DFT results

formula & system & functional & shortest adsorbate–surface N–Re distance [Å] \\
\hline
C5H5N adsorbed on clean Re(0001) & undissociated, 0.95 molecules/nm² & rev-vdW-DF2 & 2.13 \\